Simulation summary

## Ni at the Mo(110)/bilayer graphene coincidence interface, 1.12 nm² per solute atom, 16:22 coincidence of surface unit cells, 6.2° in-plane rotation, strain in graphene of -0.1% and -2.6%
r2SCAN+rVV10 results
remark: not checked against measurements; an idealized interface, with no sites tried inside the graphene
free-surface segregation energy from a substitutional site in bulk Mo (negative if bound) (solute on the graphene fracture surface): 2.77 eV